[DFT-r2SCAN] monoclinic Ba3Au2Si4 in C2/m, no. 12 (remark: metallic, and in good metals electrons carry most of the heat): bulk/shear modulus ratio = 1.85, longitudinal elastic wave velocity (vl) = 4.02 km s⁻¹, vt = 2.25 km s⁻¹, average elastic wave velocity vm = 2.51 km s⁻¹, Debye temperature = 250 K, minimum lattice thermal conductivity = 0.53 W m⁻¹ K⁻¹
[r2SCAN+U] cubic AlCrF6 in Fm-3m, no. 225: E_f = -3.4 eV/atom
[r2SCAN+U] monoclinic MnWMoO6 in Pc, no. 7: site-projected magnetic moment of Mn = 4.13 μB, site-projected magnetic moment of Mo = -1.04 μB
[r2SCAN+rVV10] monoclinic AgPb3Br6Cl2 in C2/m, no. 12: magnitude of the Ag spin magnetic moment with spin-orbit coupling = 0.24 μB, net spin moment with SOC = 0.92 μB per formula unit
[r2SCAN+rVV10] monoclinic La3AsNS in P2_1/m, no. 11: L* value = 58, redness (a*) = -2, CIELAB b* (+ yellow, − blue) = -4, chroma in the CIE L*a*b* colour space = 4
[DFT-r2SCAN] Ca4Ag2ZnGa in R-3m: bare Drude plasma energy = 4.56 eV, minimum principal-axis bare plasma energy ħω_p,min = 4.44 eV, lowest volume plasmon energy Ep = 7.28 eV, negative of the ratio of the real to the imaginary part of the permittivity at 633 nm = 1.3, solar absorptivity of the opaque material = 30 %, light transmittance τv of a 10 nm layer = 56 %
[DFT-r2SCAN] HfNiZn2 in Cmcm: average Hf Bader charge = 1.54 e, average Ni Bader charge = -0.94 e, average Zn Bader charge = -0.30 e
[DFT-r2SCAN] tetragonal La2Zn4GaAl3 in P-4m2, no. 115: average La Bader charge = 1.41 e, average Zn Bader charge = -1.08 e, average Ga Bader charge = -0.42 e, average Al Bader charge = 0.63 e